freestanding (201)-oriented antipolar Pbca HfO₂ thin film with a thickness of 8 cation layers, planes indexed using lattice constants 10.0, 5.2, 5.0 Å, after adsorption of 3 H₂O on each face of the 74 Å² cell by r2SCAN+rVV10 (remark: not checked against measurements; sensitive to the arrangement of H) => effective coordination number CN_eff for cation plane 7, starting from the termination with the higher vacuum level 6.8, effective coordination number CN_eff for cation plane 8, starting from the termination with the higher vacuum level 5.7